| formula | space group | functional | result |
|---|---|---|---|
| F₁₂Fr₂Ga₃K | R3̄m | r2SCAN | hole mass (in the ab plane) 18 m_e; hole mass (along c) 43 m_e |
| AsKO₉W₂ | P2₁2₁2₁ | r2SCAN | hole mass (along a) 1.7 m_e; hole mass (along c) 17 m_e; hole mass (along b) 46 m_e |
| C₆H₈O₄ | P1 | r2SCAN+rVV10 | hole mass (at 21° from a) 3.8 m_e; hole mass (at 20° from [1−10]) 12 m_e; hole mass (at 5° from the normal to the ab plane) 22 m_e |
| NiO₅Ti₂ | C2/c | r2SCAN+U | hole mass (at 3° from c) 5.5 m_e; hole mass (along b) 6.1 m_e; hole mass (at 3° from the normal to the bc plane) 26 m_e |
| KLaS₄V | P1̄ | r2SCAN+rVV10 | hole mass (at 20° from [110]) 3.0 m_e; hole mass (at 21° from [1−10]) 3.6 m_e; hole mass (at 3° from the normal to the ab plane) 15 m_e |
| FeLi₂O₂ | C2/m | r2SCAN+U | hole mass (along b) 3.0 m_e |
| BeLuRbSe₃ | Cmcm | r2SCAN+rVV10 | hole mass (along a) 0.22 m_e; hole mass (along c) 2.5 m_e; hole mass (along b) 4.0 m_e |
| Mg6ZnMnO8 | P4/mmm | r2SCAN+U | hole mass (in the ab plane) 2.0 m_e; hole mass (along c) 4.5 m_e |
| Cl₈CsPuSr₂ | Pmmm | r2SCAN+rVV10 | hole mass (along a) 4.1 m_e |
| LiOH·H₂O | C2/m | r2SCAN+rVV10 | hole mass (at 19° from the normal to the bc plane) 2.8 m_e; hole mass (along b) 3.4 m_e; hole mass (at 19° from c) 21 m_e |
| CsRuS2 | C2/m | r2SCAN+rVV10 | hole mass (at 10° from the normal to the ab plane) 2.6 m_e; hole mass (along b) 3.3 m_e; hole mass (at 10° from a) 7.2 m_e |
| F₆MnNaSc | P4₂nm | r2SCAN+U | hole mass (in the ab plane) 6.4 m_e |
| CaMgP₄Si₂ | I4̄ | r2SCAN | hole mass (in the ab plane) 1.0 m_e; hole mass (along c) 0.33 m_e |
| O₆ScWY | P3̄1c | r2SCAN | hole mass (in the ab plane) 6.6 m_e; hole mass (along c) 2.9 m_e |
| Cs₃Sr₂Te₆U | C2/m | r2SCAN+rVV10 | hole mass (along b) 3.1 m_e; hole mass (at 7° from the normal to the bc plane) 3.3 m_e; hole mass (at 7° from c) 5.7 m_e |
| CoF₉Ni₂Tl₃ | P3̄m1 | r2SCAN+U | hole mass (in the ab plane) 4.1 m_e; hole mass (along c) 16 m_e |
| ZnIn2TeSe3 | P1 | r2SCAN+rVV10 | hole mass (at 6° from [11−1]) 0.17 m_e; hole mass (at 19° from [111]) 1.1 m_e; hole mass (at 19° from [1−10]) 2.8 m_e |
| Ba₂NpO₆Y | C2/m | r2SCAN | hole mass (at 11° from c) 4.6 m_e; hole mass (at 11° from the normal to the bc plane) 23 m_e; hole mass (along b) 40 m_e |
| C26H28O2S4 | P-1 | r2SCAN+rVV10 | hole mass (at 5° from b) 0.54 m_e; hole mass (at 2° from a) 5.5 m_e |
| TaPNCl7 | P21/c | r2SCAN+rVV10 | hole mass (at 22° from [101]) 5.2 m_e; hole mass (along b) 9.5 m_e |
| Fr4TlBr5 | I4 | r2SCAN+rVV10 | hole mass (along c) 1.1 m_e |
| Rb2V3F8 | C2/m | r2SCAN+U | hole mass (along b) 14 m_e |
| AtBa₂FO | C2/m | r2SCAN+rVV10 | hole mass (along b) 2.2 m_e |
| Ca2AcNbN4 | Pmn21 | r2SCAN | hole mass (along a) 0.86 m_e; hole mass (along c) 2.9 m_e; hole mass (along b) 6.7 m_e |
| K2HoWO4(PO4) | Ibca | r2SCAN | hole mass (along a) 2.0 m_e; hole mass (along b) 4.5 m_e |
| BaLu₂O₄ | Pnma | r2SCAN | hole mass (along b) 2.4 m_e; hole mass (along c) 2.9 m_e; hole mass (along a) 3.2 m_e |
| CaSn2Se3 | P-3m1 | r2SCAN+rVV10 | hole mass (in the ab plane) 0.18 m_e; hole mass (along c) 0.22 m_e |
| CaN₂Si | Pbca | r2SCAN | hole mass (along b) 2.1 m_e; hole mass (along c) 2.4 m_e; hole mass (along a) 11 m_e |
| Mn₁₅O₂₈ | P1̄ | r2SCAN+U | hole mass (at 9° from [10−1]) 5.0 m_e; hole mass (at 2° from b) 12 m_e |
| CaFeNbO₇Zr | Cc | r2SCAN+U | hole mass (along b) 0.98 m_e; hole mass (along [101]) 20 m_e |
| Cu₂HfSeTe₂ | C2/m | r2SCAN | hole mass (along b) 0.15 m_e; hole mass (along c) 1.1 m_e; hole mass (normal to the bc plane) 1.7 m_e |
| CaO₆V₂ | C2/m | r2SCAN | hole mass (at 14° from the normal to the ab plane) 4.1 m_e; hole mass (along b) 5.0 m_e; hole mass (at 14° from a) 9.7 m_e |